{"compound": "ordered Ga₀.₅Al₀.₅As", "space_group": "P3m1, trigonal", "method": "DFT (PBEsol)", "mass density [g/cm³]": 4.485, "mean distance to the closest neighbouring atom [angstrom]": 2.454, "length of lattice vector a [angstrom]": 4.001, "c-axis length [angstrom]": 6.586, "average distance from the As site to its 4 nearest neighbors [angstrom]": 2.457}
{"compound": "CdZnSiGeO₆", "space_group": "R3, rhombohedral", "method": "HSE06@PBE", "calculated min. direct gap [eV]": 4.161}
{"compound": "MoAl₄", "space_group": "Immm, orthorhombic", "system": "P = 2 GPa", "method": "DFT (LDA)", "total magnetic moment per atom [μB/atom]": 0.00}
{"compound": "Ga₃AlB₂N₆", "space_group": "Cm, monoclinic", "system": "P = 4 GPa", "method": "HSE06@PBE", "calculated min. direct gap [eV]": 4.314}